Computed values

- Mg3Zn2CdO6 (space group P31m, #157): HSEsol calculated bandgap energy 2.9 eV
- Fe2CoAl (space group P4/mmm, #123): DFT (PBE) unit-cell parameter a 3.554 Å, c lattice constant 3.776 Å
- MnIrB4 (space group Pmm2, #25): PET-OMat-S (machine-learned potential) cell volume per atom 9 Å³/atom
- aluminium monoxycarbide (space group P-6m2, #187), (11-20) slab, 6.9 Å thick film: DFT (PBEsol) γ_surf 1.3 J m-2
- HfTaNbC3 (space group P3m1, #156): DFT (PBEsol) unit-cell parameter a 3.181 Å, c lattice constant 7.778 Å, density ρ 11.90 g/cm3, mean nearest-neighbor separation 2.235 Å, minimum atomic pair distance r_min 2.214 Å
- PtPdSi2 (space group Pmn21, #31), (100) slab, 5.3 Å thick film: DFT (PBEsol) mean nearest-neighbor separation 2.383 Å, slab thickness d between the centres of the outermost atoms 3.389 Å, minimum atomic pair distance r_min 2.362 Å
- In5P3Sb2 (space group R3m, #160), (11-20) slab, 4.3 Å thick film: DFT (PBE) ionization potential (IP) 5.1 eV
- CuAl3 (space group C2/m, #12), Ga at the Al position (next to 8 Al and 4 Cu), 3.33% Ga substitution: DFT (PBE) D(E) averaged from about 0.4 eV below to about 0.4 eV above EF 0.340 states/eV per atom
- zinc monoxide, thin film exposing the (10-10) face, thickness ~8 Å, Te replacing the outermost O atoms: PBEsol+D3 workfunction 3.6 eV
- aluminum trichloride (space group C2/m, #12), 2D sheet, 1 monolayer: PBE+D3(BJ) ionization potential (IP) 7.9 eV
- Sc2AlInN4 (space group Pmm2, #25): DFT-LDA unit-cell parameter a 3.115 Å, lattice parameter b 4.436 Å, c lattice constant 6.174 Å
- B2NAs (space group P1, #1): revPBE+D3(BJ) D(E) averaged from about 0.4 eV below to about 0.4 eV above EF 0.165 states/eV per atom
- RhCo (space group Amm2, #38), (010) slab, 5.5 Å thick film: MACE-MPA-0 (machine-learned potential) γ_surf 2.3 J m-2
- BiSbSe3, 2D sheet: PBE+D3(BJ) calculated bandgap energy 0.7 eV
- Ge4Si3C (space group Pm, #6), Sb at the Ge position (site 2 of 4), 6.25% Sb substitution: GFN1-xTB (tight binding) (remark: doubtful: it relaxed to a cell whose proportions differ from the given one's by over 8%) D(E) averaged from about 0.4 eV below to about 0.4 eV above EF 0.479 states/eV per atom
- InGa2AlSb4 (space group P3m1, #156), (11-20) slab, 4.4 Å thick film: DFT (PBEsol) mean nearest-neighbor separation 2.632 Å, slab thickness d between the centres of the outermost atoms 3.109 Å, minimum atomic pair distance r_min 2.598 Å